Computed values

With r²SCAN, we obtain for Pt3W (Pmmn, no. 59) an interband ε2 (0.5 eV) of 37, an interband ε2 (0.75 eV) of 37, an interband ε2 (1 eV) of 32, an interband ε2 (1.25 eV) of 42, an interband ε2 (1.5 eV) of 35 and an interband ε2 (2 eV) of 38.

Calculations on Pt4NiY2Si3 (P-4m2, no. 115) with r²SCAN yield an interband ε2 (0.5 eV) of 58, an interband ε2 (0.75 eV) of 40, an interband ε2 (1 eV) of 26, an interband ε2 (1.25 eV) of 23, an interband ε2 (1.5 eV) of 21 and an interband ε2 (2 eV) of 15.

Calculations on AgY2Sr (P4mm, no. 99) with r²SCAN yield an interband ε2 (0.5 eV) of 31, an interband ε2 (0.75 eV) of 38, an interband ε2 (1 eV) of 29, an interband ε2 (1.25 eV) of 23, an interband ε2 (1.5 eV) of 18 and an interband ε2 (2 eV) of 15.

With r²SCAN, we obtain for Ca2AgGa2 (C2/m) an interband ε2 (3 eV) of 6.6 and an interband ε2 (5 eV) of 5.3.

With r²SCAN, we obtain for WTaO6 (Fm-3m, no. 225) an interband ε2 (3 eV) of 3.7 and an interband ε2 (5 eV) of 5.8.

Calculations on Ni2Mg3Sc2 (Cmmm, no. 65) with r²SCAN yield an interband ε2 (0.5 eV) of 57, an interband ε2 (0.75 eV) of 44, an interband ε2 (1 eV) of 48, an interband ε2 (1.25 eV) of 39, an interband ε2 (1.5 eV) of 26 and an interband ε2 (2 eV) of 21.

Calculations on PdNiCa2N (P4/mmm, no. 123) with r²SCAN yield an interband ε2 (0.5 eV) of 28, an interband ε2 (0.75 eV) of 11, an interband ε2 (1 eV) of 11, an interband ε2 (1.25 eV) of 12, an interband ε2 (1.5 eV) of 15 and an interband ε2 (2 eV) of 16.

With r²SCAN, we obtain for Ca3IrZn3 (C2/m) an interband ε2 (3 eV) of 7.2 and an interband ε2 (5 eV) of 3.6.

Calculations on NiZrAs (P-6m2, no. 187) with r²SCAN yield an interband ε2 (0.5 eV) of 5.9, an interband ε2 (0.75 eV) of 7.5, an interband ε2 (1 eV) of 13, an interband ε2 (1.25 eV) of 19, an interband ε2 (1.5 eV) of 22 and an interband ε2 (2 eV) of 16.

Calculations on Al2CrV5 (I4/mmm, no. 139) with r²SCAN yield an interband ε2 (3 eV) of 21 and an interband ε2 (5 eV) of 7.2.

Calculations on ZnAu2AgMg (P2_1/m, no. 11) with r²SCAN yield an interband ε2 (0.5 eV) of 129, an interband ε2 (0.75 eV) of 71, an interband ε2 (1 eV) of 40, an interband ε2 (1.25 eV) of 25, an interband ε2 (1.5 eV) of 18 and an interband ε2 (2 eV) of 12.

Calculations on CuRh9Nb2 (P4/mmm, no. 123) with r²SCAN yield an interband ε2 (3 eV) of 29 and an interband ε2 (5 eV) of 7.3.

With r²SCAN, we obtain for Ca3Pd4Bi2As2 (P-3m1) an interband ε2 (3 eV) of 9.4 and an interband ε2 (5 eV) of 7.5.

With r2SCAN+rVV10, we obtain for Y6CaTe8 (Fm-3m, no. 225) an interband ε2 (0.5 eV) of 1.9, an interband ε2 (0.75 eV) of 1.5, an interband ε2 (1 eV) of 5.5, an interband ε2 (1.25 eV) of 2.7, an interband ε2 (1.5 eV) of 1.7 and an interband ε2 (2 eV) of 1.2.

With r²SCAN, we obtain for Cu4MgSi2 (R-3m, no. 166) an interband ε2 (3 eV) of 15 and an interband ε2 (5 eV) of 5.9.

Calculations on CuNi3 (C2/m, no. 12) with r²SCAN yield an interband ε2 (3 eV) of 10 and an interband ε2 (5 eV) of 4.2.

With r²SCAN, we obtain for Ga6RuNi5 (Cmmm, no. 65) an interband ε2 (0.5 eV) of 92, an interband ε2 (0.75 eV) of 40, an interband ε2 (1 eV) of 21, an interband ε2 (1.25 eV) of 13, an interband ε2 (1.5 eV) of 12 and an interband ε2 (2 eV) of 12.

With r²SCAN, we obtain for CaMgIn (P4/nmm) an interband ε2 (3 eV) of 7.6 and an interband ε2 (5 eV) of 3.7.

With r²SCAN, we obtain for Mg3NbRh4 (Pmmm) an interband ε2 (3 eV) of 19 and an interband ε2 (5 eV) of 8.5.

Calculations on Pd3GaAs (Pmc21) with r²SCAN yield an interband ε2 (3 eV) of 12 and an interband ε2 (5 eV) of 5.3.

With r²SCAN, we obtain for Ga3Zr4Ge (Pmm2, no. 25) an interband ε2 (3 eV) of 13 and an interband ε2 (5 eV) of 11.

Calculations on IrRuCaSi2 (I-4m2, no. 119) with r²SCAN yield an interband ε2 (0.5 eV) of 26, an interband ε2 (0.75 eV) of 19, an interband ε2 (1 eV) of 14, an interband ε2 (1.25 eV) of 16, an interband ε2 (1.5 eV) of 17 and an interband ε2 (2 eV) of 17.

Calculations on ZnRh3Sr3 (Cmcm, no. 63) with r²SCAN yield an interband ε2 (0.5 eV) of 37, an interband ε2 (0.75 eV) of 36, an interband ε2 (1 eV) of 24, an interband ε2 (1.25 eV) of 23, an interband ε2 (1.5 eV) of 22 and an interband ε2 (2 eV) of 18.

With r²SCAN, we obtain for Al10Ir2Y (Cmcm, no. 63) an interband ε2 (0.5 eV) of 57, an interband ε2 (0.75 eV) of 46, an interband ε2 (1 eV) of 41, an interband ε2 (1.25 eV) of 37, an interband ε2 (1.5 eV) of 31 and an interband ε2 (2 eV) of 32.